Calculated properties

| Compound | Space group | System | Method | Result |
|---|---|---|---|---|
| HfMoNiGa5 | Pmm2 | - | r2SCAN | density of states within about 0.2 eV of the Fermi energy 0.488 states/eV per atom |
| β-MoB | - | +0.5% biaxial strain in the (100) plane | PBEsol | density of states within about 0.2 eV of the Fermi energy 0.454 states/eV per atom; average band velocity magnitude at EF 5.737 10⁵ m/s; ΔE vs. the undeformed cell 0.977 meV atom⁻¹; mean in-plane normal stress in the tension-positive convention 3.035 GPa |
| Ru2CuAl6 | C2/m | +2.4% uniaxial strain along [100] | vdW-DF-cx | density of states within about 0.2 eV of the Fermi energy 0.218 states/eV per atom; ΔE vs. the undeformed cell 4.625 meV atom⁻¹; uniaxial normal stress (compression negative) 4.268 GPa |
| TiZnIn | P63/mmc | - | LDA (VWN) | density of states within about 0.2 eV of the Fermi energy 0.567 states/eV per atom |